Calculated properties

| crystal | case | functional | remark | result |
|---|---|---|---|---|
| loss of one Si atom from adsorbed SiCH₃ to the Co(0001) surface, leaving CH₃* and Si* | - | harmonic transition-state theory on RPBE//rev-vdW-DF2 | - | decadic logarithm of the forward rate coefficient in s⁻¹ at 200 °C -4.5; decadic logarithm of the forward rate coefficient in s⁻¹ at 300 °C -1.5; decadic logarithm of the forward rate coefficient in s⁻¹ at 400 °C 0.6; log₁₀(k_−1/s⁻¹), reverse step, per site with θ = 1 for each reacting adsorbate, T = 300 °C 7.7 |
| decomposition of surface-bound H₂ to 2 surface-bound hydrogen atoms on Mo(321) already carrying 10.8 F per nm² | 1.11 nm² of surface per periodic cell | harmonic transition-state theory on RPBE//rev-vdW-DF2 | - | decadic logarithm of the forward rate coefficient in s⁻¹ at 200 °C 4.4; decadic logarithm of the forward rate coefficient in s⁻¹ at 300 °C 5.4; decadic logarithm of the forward rate coefficient in s⁻¹ at 400 °C 6.1; log₁₀(k_−1/s⁻¹), reverse step, per site with θ = 1 for each reacting adsorbate, T = 300 °C 6.2; log10(s_r) at 300 °C, with s_r the reactive sticking coefficient without blocking by the layer -7.3 |
| the reaction Ti(C2H5)(CH3)Cl2* → Ti(CH3)Cl2* + C2H5* on Al-terminated γ-TiAl(110) | - | harmonic transition-state theory on rev-vdW-DF2 | this method missed its lab check on barriers | decadic logarithm of the forward rate coefficient in s⁻¹ at 200 °C 6.7; decadic logarithm of the forward rate coefficient in s⁻¹ at 300 °C 7.9; decadic logarithm of the forward rate coefficient in s⁻¹ at 400 °C 8.8; log₁₀(k_−1/s⁻¹), reverse step, per site with θ = 1 for each reacting adsorbate, T = 300 °C 9.4 |
| reaction cyclo[CH2CH2CHCHCH]* → CpH* + H* on Si-terminated TiSi(210) (axes b < c < a) | - | harmonic transition-state theory on optB88-vdW//rev-vdW-DF2 | the same calculation in rev-vdW-DF2 missed its lab check on barriers | decadic logarithm of the forward rate coefficient in s⁻¹ at 200 °C 6.2; decadic logarithm of the forward rate coefficient in s⁻¹ at 300 °C 7.4; decadic logarithm of the forward rate coefficient in s⁻¹ at 400 °C 8.1; log₁₀(k_−1/s⁻¹), reverse step, per site with θ = 1 for each reacting adsorbate, T = 300 °C 8.7 |
| reaction RhO(MeCp)* → Rh(MeCp)* + O* on Rh(111) | - | harmonic transition-state theory on RPBE//rev-vdW-DF2 | - | decadic logarithm of the forward rate coefficient in s⁻¹ at 200 °C 12.5; decadic logarithm of the forward rate coefficient in s⁻¹ at 300 °C 12.6; decadic logarithm of the forward rate coefficient in s⁻¹ at 400 °C 12.7; log₁₀(k_−1/s⁻¹), reverse step, per site with θ = 1 for each reacting adsorbate, T = 300 °C 9.4 |
| reaction Al(iPr-amd)(C2H5)* → Al(C2H5)* + iPr-amd* on Al-terminated θ-CuAl2(001) | iPr-amd: N,N'-diisopropylacetamidinate | harmonic transition-state theory on r2SCAN+rVV10//rev-vdW-DF2 | the same calculation in rev-vdW-DF2 missed its lab check on barriers; DFT didn't follow the whole path | decadic logarithm of the forward rate coefficient in s⁻¹ at 200 °C 1.9; decadic logarithm of the forward rate coefficient in s⁻¹ at 300 °C 4.0; decadic logarithm of the forward rate coefficient in s⁻¹ at 400 °C 5.5; log₁₀(k_−1/s⁻¹), reverse step, per site with θ = 1 for each reacting adsorbate, T = 300 °C 2.5 |
| formation of Mo(CO)₅* and CO* from Mo(CO)₆* on (101̄1)-oriented hexagonal MoSi₂ with a terminating Si layer | - | harmonic transition-state theory on r2SCAN+rVV10//rev-vdW-DF2 | the same calculation in rev-vdW-DF2 missed its lab check on barriers | decadic logarithm of the forward rate coefficient in s⁻¹ at 200 °C 2.2; decadic logarithm of the forward rate coefficient in s⁻¹ at 300 °C 3.8; decadic logarithm of the forward rate coefficient in s⁻¹ at 400 °C 5.0; log10 of the reaction probability per gas-surface collision at 300 °C -9.0 |
| cleavage of hydrogen from surface-bound AlH(CH₃), with Al(CH₃) and H both staying adsorbed, on Al₃Ta(110) terminated by aluminum | - | harmonic transition-state theory on optB88-vdW//rev-vdW-DF2 | the same calculation in rev-vdW-DF2 missed its lab check on barriers | decadic logarithm of the forward rate coefficient in s⁻¹ at 200 °C 6.7; decadic logarithm of the forward rate coefficient in s⁻¹ at 300 °C 8.0; decadic logarithm of the forward rate coefficient in s⁻¹ at 400 °C 8.9 |
| CF* → C* + F* on Cu(111) | - | harmonic transition-state theory on optB88-vdW//rev-vdW-DF2 | the same calculation in rev-vdW-DF2 missed its lab check on barriers | decadic logarithm of the forward rate coefficient in s⁻¹ at 200 °C -4.4; decadic logarithm of the forward rate coefficient in s⁻¹ at 300 °C -1.3; decadic logarithm of the forward rate coefficient in s⁻¹ at 400 °C 0.9; log₁₀(k_−1/s⁻¹), reverse step, per site with θ = 1 for each reacting adsorbate, T = 300 °C 3.8 |
| reaction Ni(CH3N(CH3)CH2C(CH3)O)(dmap)* → Ni(dmap)* + CH3N(CH3)CH2C(CH3)O* on Ni(111) | dmap: 1-dimethylamino-2-propoxide | harmonic transition-state theory on r2SCAN+rVV10//rev-vdW-DF2 | the same calculation in rev-vdW-DF2 missed its lab check on barriers; no saddle was found on the path | decadic logarithm of the forward rate coefficient in s⁻¹ at 200 °C 10.4; decadic logarithm of the forward rate coefficient in s⁻¹ at 300 °C 11.1; decadic logarithm of the forward rate coefficient in s⁻¹ at 400 °C 11.6; log₁₀(k_−1/s⁻¹), reverse step, per site with θ = 1 for each reacting adsorbate, T = 300 °C 9.0 |
| the reaction N(CH3)2* → CH3NCH2* + H* on W(110) | - | harmonic transition-state theory on r2SCAN+rVV10//rev-vdW-DF2 | the same calculation in rev-vdW-DF2 missed its lab check on barriers | decadic logarithm of the forward rate coefficient in s⁻¹ at 200 °C 8.6; decadic logarithm of the forward rate coefficient in s⁻¹ at 300 °C 9.3; decadic logarithm of the forward rate coefficient in s⁻¹ at 400 °C 9.8; log₁₀(k_−1/s⁻¹), reverse step, per site with θ = 1 for each reacting adsorbate, T = 300 °C -1.6 |
| c-[C(C(CH)(CH₃))CHCHC(CH₃)CHCH]* + O* → c-[C(C(CH)(CH₃))CHCHC(CH₂)CHCH]* + OH* on Ru(101̄1) | - | harmonic transition-state theory on optB88-vdW//rev-vdW-DF2 | the same calculation in rev-vdW-DF2 missed its lab check on barriers | log10 of the forward rate constant in site⁻¹ s⁻¹ at 200 °C and unit coverages 0.9; log10 of the forward rate constant in site⁻¹ s⁻¹ at 300 °C and unit coverages 2.9; log10 of the forward rate constant in site⁻¹ s⁻¹ at 400 °C and unit coverages 4.4; log₁₀(k_−1/s⁻¹), reverse step, per site with θ = 1 for each reacting adsorbate, T = 300 °C 4.0 |